Simulation summary

Pt2FeNi2Si2 (platinum iron nickel silicide) (C2/m)
functional: r²SCAN+rVV10
net magnetization: 0.41 Bohr magnetons per atom

Fe-Ag-Pt-Ni compound Fe5Ag2Pt2Ni (Pmm2)
functional: PET-OMat-S (machine-learned potential)
bulk modulus B0: 137 GPa

ordered Cd0.5Hg0.5S0.25Se0.75(11-20) surface (P3m1), film 6.4 angstroms in thickness
functional: DFT-r2SCAN
average nearest-neighbour interatomic distance: 2.554 Å
extent of the slab's atomic coordinates along the surface normal: 4.720 Å
smallest interatomic separation: 2.436 Å

Sc2TiMnSi2 (scandium titanium manganese silicide) (P-4m2), neutral Mn interstitial (Mn(i)), 24-atom supercell, referenced to the pure elements
functional: MACE-MPA-0 (machine-learned potential)
E_f: 1.35 eV

Eu-Ga-Al compound EuGa2Al2 (I4/mmm), neutral antisite Ga on the Al sublattice (Ga(Al)), 25-atom host supercell
functional: DFT-r2SCAN
electronic density of states near the Fermi level (within about 0.4 eV): 0.573 states/eV per atom
spin polarisation in the vicinity of the Fermi level: 55.14 %
total magnetization of the cell: 35.34 Bohr magnetons
maximum spin magnetic moment on a single atom: 6.506 Bohr magnetons

InAuNiSn (C2/m), (010) surface, 10.3 Å film
functional: DFT-PBEsol
theoretical band gap: 0.00 eV

YNiCuSi2 (yttrium nickel copper silicide) (I-4m2), (100)-oriented surface, film 9.8 angstroms in thickness
functional: DFT (LDA)
remark: doubtful: it includes the strain energy of another functional's geometry
surface energy γ: 2.09 J m-2

Sc2GeS (R-3m)
functional: PET-OMat-S (machine-learned potential)
bulk modulus B0: 78 GPa

CrOF3 (P4_1), substitutional Mn impurity at the Cr site (Mn(Cr)), 1/8 substitution
functional: DFT-HSE06
theoretical widest band gap in the vicinity of the Fermi level: 3.417 eV
theoretical HOMO-LUMO energy gap ΔEHL: 3.417 eV
total magnetization of the cell: 9 Bohr magnetons
maximum spin magnetic moment on a single atom: 2.540 Bohr magnetons

TaScCaBaO6 (F-43m)
functional: DFT-r2SCAN
electron effective mass m*: 0.58 m₀

ordered Sc0.2In0.6Ga0.2N (R3m), substitutional Al impurity at the In site (Al(In)) (site 1 of 3), 1/9 substitution
functional: DFT-PBEsol
substitution energy: -2.86 eV

Sc-Rh-Ga-Al compound ScRhGaAl4 (P4/mmm)
functional: DFT-r2SCAN
cell length a: 4.187 Å
unit-cell parameter c: 6.687 Å

Zr-Cd compound ZrCd (P4/nmm), (001)-oriented surface, film 8.9 angstroms in thickness
functional: DFT-PBEsol
theoretical band gap: 0.00 eV

TiWB2 (titanium tungsten boride) (Pmc2_1), neutral antisite Ti on the W sublattice (Ti(W)), 32-atom host supercell
functional: DFT-r2SCAN
average outward displacement of the defect's nearest neighbors: 0.001 Å
max. displacement of host atoms: 0.032 Å

ordered LaP0.8As0.2, thin (001)-oriented layer, slab thickness ca. 11 Å, Miller indices {110} referred to the underlying cubic lattice
functional: PBEsol+SOC
electronic density of states near the Fermi level (within about 0.2 eV): 0.365 states/eV per atom

Ti-Rh-Pt compound Ti3Rh2Pt2 (C2/m), (001)-oriented surface, film 12.6 angstroms in thickness
functional: DFT-r2SCAN
WF: 4.41 eV

Ba2In5AlGa2 (P-4m2)
functional: TM
remark: doubtful: it includes the strain energy of another functional's geometry
alloy formation enthalpy from the P-4m2 parent compounds Ba2In5Al3 and Ba2In5Ga3: -3.753 meV atom⁻¹

Ga3SiCN3 (Pm), neutral Si interstitial (Si(i)), 32-atom supercell, referenced to the pure elements
functional: PET-OMat-S+D3(BJ) (machine-learned potential)
E_f: 7.84 eV

RbTlI2 (rubidium thallium iodide) (R3m), substitutional Hg impurity at the Tl site (Hg(Tl)), 1/7 substitution
functional: DFT-PBEsol
substitution energy: 1.56 eV

Pt-Cu-Al compound Pt2CuAl3 (P-4m2)
functional: HSE12
electronic density of states near the Fermi level (within about 0.4 eV): 0.299 states/eV per atom

Y-Cu-Zn compound YCu11Zn (P-1), neutral vacant Cu site (Va(Cu)) (next to 10 Cu), 26-atom supercell, referenced to the pure elements
functional: DFT-HSE06
remark: doubtful: it includes the strain energy of another functional's geometry
E_f: 0.85 eV

Pd-Au-Ag-In compound PdAuAgIn (I-4m2)
functional: DFT-r2SCAN
atomic volume: 17.4 Å3/atom

WMoIrAg (Pmma)
functional: DFT-PBEsol
ΔHf: 0.13 eV per atom

Sc-Zr-Al compound ScZr2Al (P4/mmm), substitutional Hf impurity at the Zr site (Hf(Zr)), 1/16 substitution
functional: DFT-PBEsol
cell length a: 4.323 Å
unit-cell parameter c: 4.332 Å
doped-site bond distance d_avg, averaged over the 12 nearest neighbours: 3.052 Å
change in average atomic volume: -0.135 %

SrPdIn4 (Cmcm)
functional: DFT-r2SCAN
electronic density of states near the Fermi level (within about 0.4 eV): 0.367 states/eV per atom
polycrystalline shear modulus in the Voigt-Reuss-Hill approximation: 27.51 GPa
Young's modulus (Voigt–Reuss–Hill average): 70.97 GPa
Poisson's ratio (Voigt–Reuss–Hill average): 0.290
isotropic aggregate VP: 3.563 km s⁻¹
polycrystalline shear wave velocity: 1.938 km s⁻¹

Ta4TiC5 (tantalum titanium carbide) (Immm), (001)-oriented surface, film 7.8 angstroms in thickness
functional: DFT-PBEsol
electronic density of states near the Fermi level (within about 0.2 eV): 0.353 states/eV per atom

Zr-Pd-Sn compound Zr6PdSn2 (P31m), substitutional Bi impurity at the Sn site (Bi(Sn)), 1/6 substitution
functional: DFT-r2SCAN
electronic density of states near the Fermi level (within about 0.4 eV): 0.883 states/eV per atom

MnCu3Te4 (manganese copper telluride) (P-43m)
functional: DFT-PBEsol
net magnetization: 0.27 Bohr magnetons per atom

YCuSi (P4/nmm), In substituting for Si, 1 in 8
functional: DFT-PBEsol
electronic density of states near the Fermi level (within about 0.4 eV): 0.455 states/eV per atom

Ga2AlSb3 (gallium aluminum antimonide) (Pmm2), neutral antisite Ga on the Sb sublattice (Ga(Sb)) (site 1 of 4), 24-atom supercell, referenced to the pure elements
functional: DFT-PBEsol
E_f: 1.38 eV

clinopyroxene ZnCaGe2O6(001) surface, film 5.2 angstroms in thickness
functional: DFT-HSE06
average nearest-neighbour interatomic distance: 1.798 Å
extent of the slab's atomic coordinates along the surface normal: 4.704 Å
smallest interatomic separation: 1.690 Å

ordered Cd0.75Hg0.25Te(11-20) surface (P3m1), film 9.2 angstroms in thickness
functional: DFT (LDA)
electron affinity (EA): 4.08 eV